Calculated properties

Compound & Space group & Functional & Result \\
\hline
LaCo2Zn5 & Immm & r2SCAN & zinc 3d occupation number per atom 10; occupied Zn 3d band center relative to the Fermi level -7.31 eV \\
La2Pt4CuSn3 & P-4m2 & r2SCAN & lanthanum 5d occupation number per atom 2.0; occupied La 5d band center relative to the Fermi level -2.47 eV; lanthanum 4f occupation number per atom 0.2; occupied La 4f band center relative to the Fermi level -1.87 eV; platinum 5d occupation number per atom 9.1; occupied Pt 5d band center relative to the Fermi level -3.39 eV \\
RuZn3 & I4/mmm & r2SCAN & ruthenium 4d occupation number per atom 8.0; occupied Ru 4d band center relative to the Fermi level -1.87 eV; zinc 3d occupation number per atom 10; occupied Zn 3d band center relative to the Fermi level -7.23 eV \\
Ba2CuAs3 & Fmmm & r²SCAN+rVV10 & barium 5p occupation number per atom 6.0; occupied Ba 5p band center relative to the Fermi level -13.46 eV; copper 3d occupation number per atom 9.7; occupied Cu 3d band center relative to the Fermi level -3.20 eV; arsenic 4s occupation number per atom 1.8; occupied As 4s band center relative to the Fermi level -10.56 eV \\
Nb2Fe3Ni & P63/mmc & r2SCAN & niobium 4d occupation number per atom 4.4; occupied Nb 4d band center relative to the Fermi level -2.41 eV; iron 3d occupation number per atom 6.7; occupied Fe 3d band center relative to the Fermi level -2.72 eV; nickel 3d occupation number per atom 8.8; occupied Ni 3d band center relative to the Fermi level -2.29 eV \\
Mg7Zn2 & P-3m1 & r2SCAN & zinc 3d occupation number per atom 10; occupied Zn 3d band center relative to the Fermi level -7.58 eV \\
C6H6As2Cl4N2 & P-1 & r²SCAN+rVV10 & arsenic 4p occupation number per atom 2.0; As 4p-band center vs. VBM (occupied states) -3.98 eV; nitrogen 2p occupation number per atom 3.8; N 2p-band center vs. VBM (occupied states) -4.42 eV; chlorine 3p occupation number per atom 5.3; Cl 3p-band center vs. VBM (occupied states) -2.53 eV \\
LaCu3S3 & R-3 & r2SCAN & lanthanum 5d occupation number per atom 2.0; lanthanum 4f occupation number per atom 0.3; La 4f-band center vs. VBM (occupied states) -1.88 eV; copper 3d occupation number per atom 9.7; Cu 3d-band center vs. VBM (occupied states) -2.17 eV; sulfur 3p occupation number per atom 4.8 \\